Computed values

Task: estimate the r2SCAN+rVV10 result for orthorhombic BaLa₂In₂Se₇ (barium lanthanum indium selenide) (Pbam).
Answer: hole effective mass along [100] 0.26 m0, m_h* (∥ c) 1.2 m0 and hole effective mass along the b axis 1.8 m0